Crystal  Space group  System  Functional  Remark  Result
Cd3Te2Se  Cc  V_Te defect, 4a (0.38, 0.25, 0.64), allowed μi giving the lowest defect ΔHf  r²SCAN+rVV10 with HSE06 band edges  further charges may be stable  formation energy with Fermi level at valence band top (charge +2) 0.09 eV; formation energy with Fermi level at valence band top (charge +1) 1.33 eV; formation energy with Fermi level at valence band top (charge 0) 1.70 eV
BaThBr6  Pmma  Se_Br defect, Wyckoff site 4i, x = 0.07, y = 0, z = 0.86  r²SCAN+rVV10 with HSE06 band edges  -  emission width at 300 K (electron capture at charge 0) 0.48 eV
KNaNdNbO5  P4/nmm  (101)-oriented surface, half a layer of Na termination above half a layer of Na and 2 O, from the bulk band edges  DFT-HSE06  4f levels left out  electron affinity 0.3 eV
SrPd2Bi2  P4/nmm  (001)-oriented surface, half a layer of Sr termination above Bi and, on the other side, half a layer of Sr termination above Pd  r²SCAN+rVV10  -  mean surface energy 1.04 J/m²; mean tensile surface stress averaged over directions 0.0 N/m
Cd3TeS2  Fdd2  V_Cd defect, Wyckoff 16b, (x, y, z) = (0.02, 0.08, 0.51)  r²SCAN+rVV10 with HSE06 band edges  -  zero phonon line (electron capture at charge +2) 0.97 eV; relaxation energy (electron capture at charge +2) 1.37 eV
K6CdO4  P6_3mc  (10-10)-oriented surface, K termination above 2 K, from the bulk band edges  DFT-HSE06  -  electron affinity -0.4 eV
Nb2VC2  C2/m  (001)-oriented surface, V termination above NbC  DFT-r2SCAN  -  surface energy 2.7 J/m²
MgMnSe2  P-4m2  (001) surface, ending in half a plane of Mn over Se  r²SCAN+rVV10  -  moment within spheres of topmost atoms (Mn) 4.20 μB
tetragonal TbBi2O4Br  P4/mmm  Fe at the Tb position  DD-RSH-CAM  4f levels left out  transition level above valence band (0/-1) 2.37 eV; transition level below conduction band (0/-1) 0.47 eV
chalcopyrite BeSiAs2  -  Si_Be defect, at the chemical potential limit most favorable to the defect  r²SCAN with HSE06 band edges  further charges may be stable  formation energy with Fermi level in mid gap 1.38 eV
Zn2NiO4  Imma  (110)-oriented surface, half a layer of Zn termination above ZnNiO4  DFT-r2SCAN  -  outer atoms move out from slab middle (Zn) -0.70 Å
CuZn2IrO6  P2_1/c  (10-2)-oriented surface, half a layer of Cu termination above O, from the bulk band edges  DFT-r2SCAN  -  electron affinity 5.8 eV
ZrTiS4  C2/m  -  DFT-HSE06  -  calculated layer band gap 1.25 eV
SrCuTe0.733S0.267F  P4/nmm  random alloy  DFT-r2SCAN  -  volume 20 Å³ per atom
B-Ta2O5  C2/c  V_Ta defect  r²SCAN with HSE06 band edges  -  zero phonon line (electron capture at charge -1) 2.49 eV; relaxation energy (electron capture at charge -1) 2.25 eV
NiNb3Se6  P6_322  (0001)-oriented surface, half a layer of Ni termination above 3 Se  DFT-r2SCAN  -  tensile surface stress averaged over directions -0.1 N/m
Ti3Si  P42/n  neutral Si vacancy, Si-rich  DFT-r2SCAN  -  defect formation energy 3.9 eV
CoC4N2H4Cl2  Cmmm  (010)-oriented surface, 2 H termination above Cl, from the bulk band edges  DFT-HSE06  -  ionization potential 6.6 eV
Ba3NbP3O  Pnma  -  r²SCAN+rVV10  -  energy of formation -1.7 eV per atom
LiSr3IrO6  C2/c  (010)-oriented surface, 2 Sr termination above 2 O, from the bulk band edges  DFT-HSE06  -  electron affinity 1.7 eV
Nb9Ni4Ge  I4/mcm  (101)-oriented surface, half a layer of Nb termination above Ni, Nb, Nb, NbGe, Nb, Nb, Ni, 2 Nb, 2 Ni, 2 Nb, Ni, Nb, Nb, NbGe, Nb, Nb, Ni, 2 Nb and 2 Ni and, on the other side, half a layer of Nb termination above 2 Ni, 2 Nb, Ni, Nb, Nb, NbGe, Nb, Nb, Ni, 2 Nb, 2 Ni, 2 Nb and Ni  DFT-r2SCAN  -  mean surface energy 2.52 J/m²; mean tensile surface stress averaged over directions 2.3 N/m
zinc blende GeSi  F-43m  N_i defect  r²SCAN with HSE06 band edges  -  zero phonon line (hole capture at charge -1) 0.62 eV; relaxation energy (hole capture at charge -1) 0.20 eV; mean phonon energy (hole capture at charge -1) 33 meV; lower bound on the Huang Rhys factor (hole capture at charge -1) 6.1; classical barrier to nonradiative capture (hole capture at charge -1) 0.22 eV; emission peak if radiative (hole capture at charge -1) 0.42 eV
KSc2F7  Cmmm  Zn_Sc defect, at the chemical potential limit most favorable to the defect  r²SCAN with HSE06 band edges  further charges may be stable  formation energy with Fermi level in mid gap -0.60 eV
beta-Si3N4  P6_3/m  O_i–B_Si  DFT-r2SCAN  the host may rearrange around B_Si–O_i(-3); B_Si–O_i can rearrange into a lower defect  metastable transition level above valence band (-2/-3) 1.70 eV
corundum (Al2O3)  -  V_O–Ca_Al  DFT-HSE06  -  binding energy (positive if they attract) (Fermi level at the valence band's top) 0.71 eV; binding energy (positive if they attract) (Fermi level at mid-gap) 1.64 eV; binding energy (positive if they attract) (Fermi level at the conduction band's bottom) 0.30 eV; binding energy (positive if they attract) (between neutral defects) 4.70 eV
SrCo2(PO4)2  P-1  (010)-oriented surface, O termination above Co  r²SCAN+U  -  moment within spheres of topmost atoms (Co) 2.48 μB
BaZnF4  Cmc21  (110) surface, ending in F over Zn, from the bulk band edges  DFT-HSE06  -  ionization potential 8.8 eV
Hg3CdS4  I-42m  (101)-oriented surface, half a layer of Hg termination above S, Hg, S and Cd  r²SCAN+rVV10  -  outer atoms move out from slab middle (Hg) -1.06 Å
Ca2ZnAsN  P2_1/m  (10-1)-oriented surface, As termination above CaZn, from the bulk band edges  DFT-HSE06  -  ionization potential 3.8 eV
Al0.875Mo0.125N  P6_3mc  configurationally random alloy  DFT-r2SCAN  -  mixing energy 107.2 meV/atom; interaction parameter 1.960 eV per shared site; net spin moment 0.03 μB/atom; density 3.83 g/cm³; volume above Vegard's law 1.6 %
As2SeS2  P21/c  Se vacancy  DD-RSH-CAM  further charges may be stable  transition level above valence band (+2/0) 0.88 eV; transition level below conduction band (+2/0) 1.07 eV; transition level above valence band (0/-1) 1.56 eV; transition level below conduction band (0/-1) 0.39 eV
α-KHF2  I4/mcm  S_F defect  DFT-HSE06  further charges may be stable  transition level above valence band (0/-1) 5.24 eV; transition level below conduction band (0/-1) 4.16 eV